tetragonal SrY3Zn4 (space group P4/mmm, #123), neutral H_i, calculated in a cell of 32 atoms; LDA; DOS within ~0.4 eV of E_F 0.801 states/eV per atom
MoSi3C4 (space group Pmm2), Ga substituting for Si (site 2 of 2), 8.33% Ga; PBEsol; DOS within ~0.4 eV of E_F 0.343 states/eV per atom
tetragonal AuCuHfTi (space group P4mm, #99); TM; DOS within ~0.4 eV of E_F 0.558 states/eV per atom
trigonal LaP2Pt2Sr (space group P-3m1, #164); PBEsol; DOS within ~0.4 eV of E_F 0.344 states/eV per atom
tetragonal Ba4Ca5 (space group I4/mmm, #139), neutral Ca_i, calculated in a cell of 27 atoms; PBEsol; DOS within ~0.4 eV of E_F 1.567 states/eV per atom
hexagonal Cu5Si (space group P-62m, #189), neutral V_Cu (next to 10 Cu and 2 Si), calculated in a cell of 36 atoms; HSE06; DOS within ~0.4 eV of E_F 0.260 states/eV per atom
tetragonal H4Na2Ni (space group I4/mmm, #139), neutral Li_i, calculated in a cell of 35 atoms; r2SCAN; DOS within ~0.4 eV of E_F 0.163 states/eV per atom
trigonal Al3Cu7Ru2 (space group P3m1, #156), neutral Al_Ru (next to 4 Al, 9 Cu and 1 Ru), calculated in a cell of 36 atoms; MS1; DOS within ~0.4 eV of E_F 0.427 states/eV per atom